{"formula": "ordered In0.6Ga0.4P0.8As0.2(010) slab", "sg": "Imm2, No. 44", "case": "6.1 Å thick film", "xc": "r2SCAN", "computed band gap [eV]": 0.30}